Calculated properties

An O atom (bonded to 2 In and 2 Zn; 3.19 Å from the defect) at an O vacancy (charge 0; the missing O was bonded to 2 In and 2 Zn; nearest metals In at 1.5 Å, Zn at 2.3 Å, In at 2.3 Å, Zn at 3.3 Å and Ga at 3.4 Å) in amorphous InGaZnO4 with a low mass density of 5.24 g cm⁻³ was studied in LAK on r2SCAN geometries (remark: such values missed their lab check; a learned potential made the glass), where its ¹⁷O NMR quadrupolar coupling parameter C_Q equals -1.81 MHz.